Calculated properties

Q: What does r2SCAN meta-GGA give for GaNTi2 [R3m] (at the lattice parameters of Ti2AlN)?
A: The mean NN distance is 2.262 angstrom and the average distance from the Ga site to its 12 nearest neighbors is 2.897 angstrom.

Task: estimate the HSE06 hybrid DFT result for PbSe2Te3Zn4 [R3m] (at the lattice parameters of CdZn4Se2Te3).
Answer: mean NN distance 2.543 angstrom and average distance from the Pb site to its 4 nearest neighbors 2.911 angstrom

Q: What does r2SCAN meta-GGA give for RuSi [Pnma] (at the lattice parameters of PtSi)?
A: The mean NN distance is 2.461 angstrom and the average distance from the Ru site to its 10 nearest neighbors is 2.681 angstrom.

Task: estimate the r2SCAN meta-GGA result for Br4CuGa [I-4] (at the lattice parameters of CuAlBr4).
Answer: mean NN distance 2.370 angstrom and average distance from the Ga site to its 4 nearest neighbors 2.355 angstrom

Task: estimate the HSE06 hybrid DFT result for CaCr4MnSe8 [F-43m] (+1% [111] uniaxial strain, lateral dimensions fixed).
Answer: mean NN distance 2.572 angstrom, shortest bond length from Ca to its first coordination sphere 2.716 angstrom and longest Ca–X distance (X = first-shell neighbor) 2.717 angstrom

Q: What does r2SCAN meta-GGA give for Cu2Ga3 [P-3m1] (at the lattice parameters of Cu2Al3)?
A: The mean NN distance is 2.453 angstrom and the average distance from the Ga site to the atoms in its nearest-neighbour shell is 2.670 angstrom.

Q: What does r2SCAN meta-GGA give for BGaTa2 [R3m] (at the lattice parameters of Ta2GaC)?
A: The mean NN distance is 2.338 angstrom and the average distance from the B site to its 6 nearest neighbors is 2.190 angstrom.

Q: What does r2SCAN meta-GGA give for Sn2PbSi5 [Cmm2] (on the lattice of Sn2GeSi5)?
A: The mean NN distance is 2.425 angstrom and the average distance from the Pb site to its 4 nearest neighbors is 2.634 angstrom.

Task: estimate the r2SCAN meta-GGA result for Hf2N3W [Immm] (at the lattice parameters of Hf2CrN3).
Answer: mean NN distance 2.196 angstrom and average distance from the W site to its 6 nearest neighbors 2.239 angstrom

Task: estimate the r2SCAN+D3(BJ) result for MoS2Te2Ti [P3m1] (+3% shear deformation between [11-20] and [0001]).
Answer: mean NN distance 2.523 angstrom, shortest bond length from Mo to its first coordination sphere 2.444 angstrom and longest Mo–X distance (X = first-shell neighbor) 2.721 angstrom

Q: What does r2SCAN meta-GGA give for LiSi2Y2 [P4/mbm] (at the lattice parameters of Y2IrSi2)?
A: The mean NN distance is 2.596 angstrom and the average distance from the Li site to its 4 nearest neighbors is 2.564 angstrom.

Q: What does r2SCAN meta-GGA give for Ca2Cu3Si [R-3m] (on the lattice of Ca2Ir3Si)?
A: The mean NN distance is 2.657 angstrom and the average distance from the Cu site to its 12 nearest neighbors is 2.867 angstrom.